gallium nitride, calcium-for-gallium substitution paired with a boron-for-gallium substitution, charge 0, spin 1/2, about Cs symmetry, nucleus: Ga with 4 N at 1.93 to 1.96 Å, 1.96 Å from the atom with the most spin by HSE06 → quadrupole coupling eQVzz/h of ⁶⁹Ga 12.5 MHz, field-gradient asymmetry η 0.03, net spin on the atom (in its Voronoi cell) -0.003 electrons, net s spin on the atom (in its PAW sphere) -0.005 electrons, net p spin on the atom (in its PAW sphere) -0.011 electrons, net d spin on the atom (in its PAW sphere) 0.010 electrons
β-gallium oxide (No. 12), oxygen monovacancy paired with an indium-for-gallium substitution, charge +1, spin 1/2, on the Ga site with 4 O at a mean 1.84 Å and the O site with 3 Ga at a mean 1.91 Å, about Cs symmetry, nucleus: Ga with 6 O at 1.92 to 2.08 Å, 3.53 Å from the atom with the most spin, mean of 2 alike by HSE06 (remark: this charge is never the stable one) → quadrupole coupling eQVzz/h of ⁶⁹Ga 12.5 MHz, field-gradient asymmetry η 0.31, net spin on the atom (in its Voronoi cell) 0.002 electrons, net s spin on the atom (in its PAW sphere) 0.001 electrons, net p spin on the atom (in its PAW sphere) 0.001 electrons, net d spin on the atom (in its PAW sphere) 0.001 electrons